Simulation summary

Ga2RhV (No. 74) by r²SCAN -> volume per atom 14 Å³ per atom
Bi3O8Ta (No. 2), (1-11) face by r²SCAN -> specific surface energy 0.8 J m-2